Q: What does DFT (LDA) give for a neutral N interstitial in Ge3N4 (trigermanium tetranitride) (space group I-43d) (28 atoms per supercell)?
A: The calculated widest band gap in the vicinity of the Fermi level is 0.455 eV and the calculated HOMO-LUMO energy gap ΔEHL is 0.000 eV.

Q: What does revPBE give for Al4SbPAs2 (space group Pm)?
A: The calculated widest band gap in the vicinity of the Fermi level is 0.897 eV and the calculated HOMO-LUMO energy gap ΔEHL is 0.897 eV.

Q: What does DFT (LDA) give for W3MoS2Se6 (space group Pm)?
A: The calculated widest band gap in the vicinity of the Fermi level is 0.731 eV and the calculated HOMO-LUMO energy gap ΔEHL is 0.731 eV.

Task: estimate the hybrid DFT (HSE06) result for ScBi2AlO6 (space group R3).
Answer: calculated widest band gap in the vicinity of the Fermi level 4.109 eV and calculated HOMO-LUMO energy gap ΔEHL 4.109 eV

Task: estimate the HSE06@PBE result for a substitutional Mo impurity at the W site (site 1 of 2) in monoclinic tungstia (space group P2_1/c) (substitution level 1/8) (remark: doubtful: the cells may differ in a second way, such as a distortion that only some of them made, so their differences needn't come from the stated change).
Answer: calculated widest band gap in the vicinity of the Fermi level 3.115 eV and calculated HOMO-LUMO energy gap ΔEHL 3.115 eV
In the lab, undoped WO3 (P21/c) shows a band gap of 2.7 eV.

Task: estimate the GFN1-xTB (tight binding) result for a substitutional N impurity at the C site (site 2 of 5) in 15R-carborundum (substitution level 1/20).
Answer: calculated widest band gap in the vicinity of the Fermi level 2.084 eV and calculated HOMO-LUMO energy gap ΔEHL 0.000 eV
Measurements on undoped SiC (15R, R3m) find a band gap of 3.0 eV (indirect).

Q: What does hybrid DFT (HSE06) give for Mg2PBr (space group R3m)?
A: The calculated widest band gap in the vicinity of the Fermi level is 1.190 eV and the calculated HOMO-LUMO energy gap ΔEHL is 1.190 eV.

Q: What does HSE06@PBE give for HfSnSSe3 (space group P3m1)?
A: The calculated widest band gap in the vicinity of the Fermi level is 1.005 eV and the calculated HOMO-LUMO energy gap ΔEHL is 1.005 eV.